| Compound | System | Theory | Remark | Initial-state contribution to the O 1s binding energy shift from the average over O atoms in the defect-free film [eV] | O 1s binding energy shift in the initial-state approximation, relative to the same atom without the defect [eV] |
|---|---|---|---|---|---|
| amorphous InGaZnO_x (In/Ga/Zn molar ratio 3/1/1) | O atom (bonded to 3 In and 1 Zn; 2.50 Å from the defect) at an O vacancy (charge 0; the missing O was bonded to 2 In and 2 Zn; nearest metals Zn at 1.6 Å, Zn at 1.8 Å, In at 1.8 Å, In at 2.5 Å and Zn at 3.7 Å) | r²SCAN | not checked against measurements; a learned potential made the glass; with the core hole its sign may differ | 0.22 | 0.43 |